Computed values

Formula	Space group	Theory	Colour CIELAB (L*)	Colour CIELAB (a*)	Colour CIELAB (b*)	Colour CIELAB (C*)
Sc2Cu7	R-3m, rhombohedral	r2SCAN meta-GGA	79	2	9	9
Cr2CoIr	I4/mmm	r2SCAN meta-GGA	82	-1	1	2
Ru2VGe	Fm-3m, cubic	r2SCAN meta-GGA	80	-1	-1	2
Ca2RhAl3	R-3m, rhombohedral	r2SCAN meta-GGA	80	-1	7	7
Ag2ZnIn	P4mm	r2SCAN meta-GGA	89	0.00	0.00	0.00
ScPd3Ga2	P63/mmc	r2SCAN meta-GGA	68	9	-6	11
BaLaPd2Zn2	P-3m1, trigonal	r2SCAN meta-GGA	79	3	15	15
Rh2IrInB	P4/mmm, tetragonal	r2SCAN meta-GGA	82	-1	7	7
Mg5In2Ga2	Cmce	r2SCAN meta-GGA	91	0.00	0.00	0.00
Co4Ni	I4/m, tetragonal	r2SCAN meta-GGA	82	3	2	4
HfTaTe4	C2/m, monoclinic	r2SCAN+rVV10	63	6	4	7
Ti2NbC	R-3m	r2SCAN meta-GGA	74	2	1	2
Ni2InAl	P4/mmm, tetragonal	r2SCAN meta-GGA	73	-7	0.00	7
TaVRuAl	F-43m, cubic	r2SCAN meta-GGA	78	2	-2	3
HfZr4O	C2/c, monoclinic	r2SCAN meta-GGA	79	0.00	0.00	0.00
CaLaBr4	C2/c, monoclinic	r2SCAN+rVV10	47	6	9	11
LaPdCu2	Cmcm, orthorhombic	r2SCAN meta-GGA	77	4	1	4
Gd2Co2Al	Immm	r2SCAN meta-GGA	79	0.00	2	2
AgAu3Ga2	C2/c	r2SCAN meta-GGA	89	0.00	3	3
Y2Sn3Sb	I4_1/amd, tetragonal	r2SCAN meta-GGA	77	2	5	5
Sr2ZnP	Amm2, orthorhombic	r2SCAN+rVV10	68	-5	7	8
YCoIrB2	I-4m2	r2SCAN meta-GGA	72	-1	3	4
PdZr6Cl15	Im-3m, cubic	r2SCAN+rVV10	47	2	-12	12
Mg2ScS3	P-3m1, trigonal	r2SCAN meta-GGA	42	-3	-10	10